According to MACE-MPA-0 (machine-learned potential), Zr12ON3 (P312) has a v_t (polycrystal) of 2.759 km s⁻¹ and an elastic Debye temperature θ_D of 349.8 K.
According to GAM, CdHgZn2Te2Se2 (Pm) has a v_t (polycrystal) of 1.656 km s⁻¹ and an elastic Debye temperature θ_D of 174.0 K.